Simulation summary

Within LAK on r2SCAN geometries, a Zn atom (bonded to 4 O; 3.19 Å from the defect) at interstitial H (charge -1; as H on metal; nearest metals In at 1.8 Å, In at 2.8 Å, Ga at 3.0 Å, Zn at 3.2 Å and In at 3.3 Å) in low-density a-InGaZnO4 model with ρ = 5.24 g·cm⁻³ (remark: such values missed their lab check; a learned potential made the glass; usually not the lowest form at this charge; includes a lasting rearrangement of the glass) is found to have a ⁶⁷Zn quadrupole coupling constant (C_Q) of 31.2 MHz.
The reaction Si-O + HF → Si-F + H-O of one molecule with one Si-O bond in amorphous SiO2 of low density (at one 1.62 Å bond picked for a low transition state, with the attacked Si bonded to 4 O, and the leaving O to 2 Si at an angle of 129° to the bond, with the molecule beside it, before it reacts) was studied in r2SCAN+rVV10 (remark: the glass is a bond-switching model), where its net Bader charge of the silicon atom under attack equals 3.26 e, its Bader charge q(O) of the leaving atom equals -1.62 e, its atoms-in-molecules (AIM) net charge of the molecule's fluorine equals -0.77 e and its partial charge (Bader) on the transferred H equals 0.75 e.